First-principles data

Ni3Sn-type La3Al (space group P63/mmc) by r²SCAN, from the Fermi surface → average Drude plasma frequency 3.53 eV